r2SCAN+rVV10 gives MgAl2SiP4(102) in #121 an ionization potential of 5.79 eV.
r²SCAN predicts that Ti3C2S in #194 has a net magnetic moment of 0.00 μB per atom.
r²SCAN predicts that GdBiFe2O6 in #31 has a volume of 11.7 Å³ per atom.
vdW-DF-cx gives Lu2ZrS5 in #62 a net magnetic moment of 0.00 μB per atom.